We ran HSEsol on v<sub>Ni</sub><sup>0</sup> (6-fold site) in CuCo<sub>3</sub>Ni<sub>2</sub>S<sub>8</sub> (space group R3m) (28 atoms per supercell) and found that its DOS near E<sub>F</sub> (about ±0.4 eV) is 0.349 states/eV per atom.
We ran r2SCAN+rVV10 on MnAu<sub>2</sub>Ga (space group Fm-3m) and found that its DOS near E<sub>F</sub> (about ±0.4 eV) is 0.344 states/eV per atom, its spin polarisation near the Fermi level is -21.37 % and its maximum spin magnetic moment on a single atom is 4.228 μB.
When Nb<sub>Al</sub> (6-fold site) in Pt<sub>2</sub>Al<sub>3</sub> (space group P-3m1) (1 out of 18) is calculated with rev-vdW-DF2, the DOS near E<sub>F</sub> (about ±0.4 eV) is 0.270 states/eV per atom.
We ran r2SCAN+SOC on v<sub>Rh</sub><sup>0</sup> in LaYRh<sub>2</sub>Ge<sub>4</sub> (space group C2/m) (32 atoms per supercell) and found that its DOS near E<sub>F</sub> (about ±0.4 eV) is 0.396 states/eV per atom.
When a neutral Ti vacancy (13-fold site) in Ti6CuGa2 (space group P-62m) (27-atom cell) is calculated with hybrid DFT (HSE06), the DOS near E<sub>F</sub> (about ±0.4 eV) is 0.664 states/eV per atom.
When Ca<sub>Mg</sub><sup>0</sup> (next to 2 Ca and 10 Mg) in CaMg<sub>14</sub>Zr (space group P-6m2) (32 atoms per supercell) is calculated with DFT-LDA, the DOS near E<sub>F</sub> (about ±0.4 eV) is 0.578 states/eV per atom.
When v<sub>S</sub><sup>0</sup> (5-fold site) in La<sub>6</sub>YS<sub>8</sub> (space group I4/mmm) (30 atoms per supercell) is calculated with DFT (r2SCAN), the DOS near E<sub>F</sub> (about ±0.4 eV) is 0.484 states/eV per atom.
When trigonal CsRbHgF6 (space group P3m1) is calculated with r2SCAN+D4, the DOS near E<sub>F</sub> (about ±0.4 eV) is 0.603 states/eV per atom.
We ran DFT (r2SCAN) on SrNi<sub>4</sub>O<sub>8</sub> (space group R-3m) and found that its DOS near E<sub>F</sub> (about ±0.4 eV) is 0.495 states/eV per atom, its spin polarisation near the Fermi level is 41.66 % and its maximum spin magnetic moment on a single atom is 1.455 μB.
We ran r2SCAN+SOC on a neutral Zn interstitial in La2Zn4Ga3Sn (space group P-4m2) (30-atom cell) and found that its DOS near E<sub>F</sub> (about ±0.4 eV) is 0.242 states/eV per atom.
When Ti<sub>3</sub>Mo<sub>2</sub>Si<sub>3</sub>C<sub>8</sub> (space group P3m1) is calculated with hybrid DFT (HSE06), the DOS near E<sub>F</sub> (about ±0.4 eV) is 0.238 states/eV per atom.
We ran BEEF-vdW on Sn<sub>Al</sub> (site 3 of 3) in BaSc<sub>4</sub>Al<sub>5</sub> (space group P4/mmm) (1 out of 20) and found that its DOS near E<sub>F</sub> (about ±0.4 eV) is 0.667 states/eV per atom.
When a neutral Sc vacancy in MgY3Sc3Se8 (space group R-3m) (30-atom cell) is calculated with HISS, the DOS near E<sub>F</sub> (about ±0.4 eV) is 0.210 states/eV per atom.
When Zn substituting for Pt in RuRh2Pt (space group I4/mmm) (20% Zn) is calculated with HISS, the DOS near E<sub>F</sub> (about ±0.4 eV) is 0.675 states/eV per atom.
We ran WC on Cs substituting for Ba in BaAg3In4 (space group P4/mmm) (1 in 4) and found that its DOS near E<sub>F</sub> (about ±0.4 eV) is 0.431 states/eV per atom.
When Rh<sub>2</sub>Cu<sub>5</sub> (space group P-1) is calculated with hybrid DFT (HSE06), the DOS near E<sub>F</sub> (about ±0.4 eV) is 0.522 states/eV per atom.
We ran hybrid DFT (HSE06) on v<sub>Pt</sub><sup>0</sup> in YPt<sub>2</sub>Al<sub>3</sub> (space group P-3m1) (54 atoms per supercell) (remark: doubtful) and found that its DOS near E<sub>F</sub> (about ±0.4 eV) is 0.305 states/eV per atom.
We ran rVV10 on AuF<sub>2</sub> (space group Cmce) and found that its DOS near E<sub>F</sub> (about ±0.4 eV) is 0.461 states/eV per atom, its arithmetic mean of the Voigt and Reuss shear moduli is 10.69 GPa, its Hill Young's modulus E<sub>H</sub> is 29.65 GPa and its polycrystalline Poisson's ratio ν (Hill average) is 0.387.
We ran DFT (r2SCAN) on Zn<sub>Al</sub> in La<sub>5</sub>GaAl<sub>2</sub> (space group I4/mcm) (1 out of 8) and found that its DOS near E<sub>F</sub> (about ±0.4 eV) is 0.984 states/eV per atom.
We ran vdW-DF2 on Cd<sub>Al</sub> (site 6 of 10) in AgAl<sub>5</sub> (space group P3m1) (1 out of 40) and found that its DOS near E<sub>F</sub> (about ±0.4 eV) is 0.364 states/eV per atom.
We ran OFR2 on a neutral Pd vacancy in Ti2PdSi2 (space group P4/mbm) (30-atom cell) and found that its DOS near E<sub>F</sub> (about ±0.4 eV) is 0.643 states/eV per atom.
We ran DFT (r2SCAN) on P substituting for C (site 2 of 4) in Ta3Nb4C7 (space group R-3m) (14.3% P) and found that its DOS near E<sub>F</sub> (about ±0.4 eV) is 0.353 states/eV per atom.
When Fe<sub>2</sub>Ir<sub>9</sub>Rh (space group P4/mmm) is calculated with r2SCAN+rVV10, the DOS near E<sub>F</sub> (about ±0.4 eV) is 0.925 states/eV per atom, the spin polarisation near the Fermi level is 11.76 % and the maximum spin magnetic moment on a single atom is 3.169 μB.
When v<sub>Rh</sub><sup>0</sup> (11-fold site) in TaRh<sub>2</sub> (space group P6<sub>3</sub>/mmc) (36 atoms per supercell) is calculated with DFT (PBEsol), the DOS near E<sub>F</sub> (about ±0.4 eV) is 0.698 states/eV per atom.
When Ta<sub>Y</sub> in tetragonal YSi<sub>2</sub> (5.56% Ta substitution) is calculated with rev-vdW-DF2, the DOS near E<sub>F</sub> (about ±0.4 eV) is 0.444 states/eV per atom.
When SnSi<sub>5</sub>C<sub>2</sub> (space group Pmm2) is calculated with DFT-LDA, the DOS near E<sub>F</sub> (about ±0.4 eV) is 0.293 states/eV per atom.
When v<sub>Sr</sub><sup>0</sup> (12-fold site) in Sr<sub>6</sub>RhGa<sub>2</sub> (space group P31m) (27 atoms per supercell) is calculated with DFT (PBEsol), the DOS near E<sub>F</sub> (about ±0.4 eV) is 0.729 states/eV per atom.
When Hf<sub>Y</sub> in Y<sub>2</sub>PdGa (space group Fm-3m) (1 out of 16) is calculated with HISS, the DOS near E<sub>F</sub> (about ±0.4 eV) is 0.406 states/eV per atom.
When Ir<sub>Ta</sub> in θ-TaN (space group P-6m2) (1 out of 18) is calculated with HISS, the DOS near E<sub>F</sub> (about ±0.4 eV) is 0.038 states/eV per atom.
We ran DFT (r2SCAN) on Sb<sub>As</sub> in CaYNi<sub>2</sub>As<sub>2</sub> (space group P-3m1) (5.56% Sb substitution) and found that its DOS near E<sub>F</sub> (about ±0.4 eV) is 0.486 states/eV per atom.
We ran LAK on Bi<sub>Sc</sub> in Sc<sub>2</sub>AsSe (space group P6<sub>3</sub>/mmc) (25% Bi substitution) and found that its DOS near E<sub>F</sub> (about ±0.4 eV) is 0.428 states/eV per atom.
When Ca<sub>4</sub>FeNi<sub>2</sub>C<sub>5</sub> (space group C2/m) is calculated with DFT (PBEsol) (remark: not the ground state), the DOS near E<sub>F</sub> (about ±0.4 eV) is 0.451 states/eV per atom, the spin polarisation near the Fermi level is -48.28 %, the arithmetic mean of the Voigt and Reuss shear moduli is 34.65 GPa, the Hill Young's modulus E<sub>H</sub> is 91.32 GPa, the maximum spin magnetic moment on a single atom is 1.526 μB and the polycrystalline Poisson's ratio ν (Hill average) is 0.318.